At the MACE-MPA-0 (machine-learned potential) level, TiTa2NbCo8 (P3m1) shows a c44 of 50.87 GPa and a ν_VRH of 0.359.

According to r²SCAN, Co3 Fe3 Ni3 Pd1 Pt2 (Pm) has a N(E) within ~0.4 eV of EF of 0.781 states/eV per atom, a spin polarization near the Fermi level of -61.72 % and a maximum spin magnetic moment on a single atom of 3.047 μB.

At the PBE level, an oxygen-on-nitrogen substitution (next to 3 Hf and 3 Zr) in C1 Hf2 N3 Zr2 (R3m) (16.7% O-doped) shows an a of 3.256 Å, a cell length c of 31.79 Å, a ⟨d⟩ from the doped site to its 6 NNs of 2.323 Å and a relative change in mean atomic volume of 0.122 %.

According to PET-OMAD-S (machine-learned potential), a neutral vacancy on the lead sublattice in Pb3 Se4 Sn1 (Pm-3m) (vs. pure elements, 32 atoms/cell) has a formation enthalpy of 1.53 eV.

At the PBE level, Ag3Pd (Pm-3m) shows a ρ_calc of 10.44 g/cm3, an average distance from each atom to its closest neighbor of 2.892 Å, an a of 4.090 Å, a mean bond length at the Ag site for 12-fold coordination of 2.892 Å and a mean bond length at the Pd site for 12-fold coordination of 2.892 Å.

According to PBEsol, a tetragonal MgF2(110) slab (slab thickness = 9.8 Å) has an E_vac − E_CBM of 2.93 eV.

According to SCAN, a 2D slab of Pt1 S2 (P-3m1) (3-layer slab) has a theoretical lowest direct band-gap energy E_dir of 1.337 eV.

At the r²SCAN level, Cu substituting for Fe (8-fold site) in Fe3Co2Ni (P4/mmm) (under -3% of biaxial strain in the (001) plane, 16.7% Cu) shows a N(E) within ~0.4 eV of EF of 0.656 states/eV per atom, a spin polarization near the Fermi level of -60.36 %, a total spin moment per cell of 23.35 μB and a maximum spin magnetic moment on a single atom of 3.025 μB.

At the r²SCAN level, a Cu1 Sn4(110) slab (Ccce) (slab thickness = 5.6 Å) shows a surface energy per unit area of 0.35 J m⁻².

At the PET-OMat-S+D3(BJ) (machine-learned potential) level, S4 Sn1 Zr1 (P2/m) shows a VRH shear modulus G of 22.75 GPa and a modulus of elasticity (Hill average) of 57.35 GPa.

According to SevenNet-0 (machine-learned potential), Ni2GeSi (P21/m) has a VRH shear modulus G of 34.58 GPa and a modulus of elasticity (Hill average) of 96.19 GPa.

At the WC level, the (11-20) surface of MgHgZn2O4 (P3m1) (5.0 Å film) shows a theoretical lowest direct band-gap energy E_dir of 1.331 eV.

At the HSE06@PBE level, a neutral O vacancy (site 4 of 6) in HfZr3O8 (Amm2) (24-atom cell) shows a theoretical width of the largest electronic gap close to EF of 3.741 eV and a theoretical HOMO-LUMO energy gap ΔEHL of 2.021 eV.

At the LDA level, a diamond-cubic Ge(001) slab (Fd-3m) (H-terminated 8.6 Å slab) shows a theoretical lowest direct band-gap energy E_dir of 1.177 eV.

According to vdW-DF-C09, a Re1 Ru1(10-10) slab (R-3m) (slab thickness = 4.7 Å) has a theoretical energy gap of 0.00 eV.

According to HSE06, Ge1 O6 Si2 (C222) (remark: doubtful: it includes the strain energy of another functional's geometry) has an enthalpy of mixing ΔH_mix from the P6222 end members SiO2 and GeO2 of 3.143 meV/atom.